Simulation summary

crystal; case; method; remark; ΔWF upon coating [eV]
bare Cu(111) surface; ordered monolayer of the thiol C12H23F3S (R-SH → RS* + ½ H2, R = 12,12,12-trifluorododecyl), 3.64 × 10¹⁴ molecules/cm², 1 per cell; BEEF-vdW on rev-vdW-DF2 geometries; "this kind of calculation missed its lab check; without the metal adatoms that real thiolates bind; such changes were mostly too negative"; 0.44